Formula, Space group, Case, Method, Remark, Specific surface energy [J m-2]
H4 Hg1 Rb2, #62, (010)-oriented surface, r2SCAN, -, 0.25
Cu2 La2 Ni1, #12, "(001)-oriented surface, NSP calculation", r2SCAN, -, 0.85
As16 Ga2 In12 Li1 Mg1 Mn1, #42, (101)-oriented surface, r2SCAN+rVV10, -, 0.78
Mg1 Ni1 O12 Ta4, #65, (010)-oriented surface, r2SCAN, -, 1.08
As3 Br2 Cl1 Zn6, #55, (021)-oriented surface, r2SCAN+rVV10, -, 0.41
cubic nickel diphosphide, -, "(111)-oriented surface, NSP calculation", r2SCAN, -, 1.43
ThNiCu2, R-3m, "(11-23) surface, no spin", r2SCAN, -, 1.53
Bi1 Te2, #164, (12-31)-oriented surface, rev-vdW-DF2, perhaps lowered by a distortion, 0.36
KMnZnAs2, I-4m2, (001) surface, r2SCAN, -, 0.31
Bi1 Na1 Te2, #15, (130)-oriented surface, r2SCAN+rVV10, -, 0.36
B2 C4 Mn23, #44, (001)-oriented surface, r2SCAN, -, 1.88
Hf5 N5 O2, #12, (20-3)-oriented surface, r2SCAN, -, 1.71
Bi1 O3 Ra1, #221, (110)-oriented surface, r2SCAN+rVV10, -, 0.83
V3Mn5Si16, Fmmm, (100) surface, r2SCAN, -, 1.70
Al1 Be1 Ga4 Ir6, #4, (110)-oriented surface, r2SCAN, -, 1.95
Co1 Cu11 O16 Rb1 Sr3, #12, (11-1)-oriented surface, r2SCAN, -, 0.70
Cs2SnTeSe2, C2/m, (001) surface, r2SCAN, -, 0.14
CsRbCd2BrCl5, Pmc21, (210) surface, r2SCAN+rVV10, -, 0.34
Ni1 Pt1 Te2, #160, "(0001)-oriented surface, NSP calculation", r2SCAN+rVV10, -, 0.31
Heusler Co2MnSi, Fm-3m, (210) surface, r2SCAN, -, 2.65
Ca4 La1 Pd3, #140, (112)-oriented surface, r2SCAN, -, 0.66
NaIrSeS, P3m1, (0001) surface, r2SCAN+rVV10, may be polar, 0.79
Sr4Ti4O11, Amm2, (001) surface, r2SCAN, -, 1.17
MgHg3Se4, P-43m, (100) surface, r2SCAN+rVV10, may be polar, 1.34
lithium niobate-type magnesium titanium trioxide, -, (11-23)-oriented surface, PBEsol, -, 1.62
orthorhombic lithium gallium diselenide, -, (110)-oriented surface, r2SCAN, -, 0.46
Ga1 In2 N3, #33, (120)-oriented surface, r2SCAN, -, 1.61
Fe2 Ni11 O14, #2, (10-4)-oriented surface, r2SCAN, -, 1.08
C4 La3 Rh1, #71, (015)-oriented surface, r2SCAN+rVV10, perhaps lowered by a distortion, 0.96
B2 TiRu, Pm-3m, (110) surface, r2SCAN, -, 2.81
Ag1 O5 Ti2, #63, (010)-oriented surface, r2SCAN, -, 0.55
Ba1 La1 S2, #166, (0001)-oriented surface, r2SCAN, -, 0.88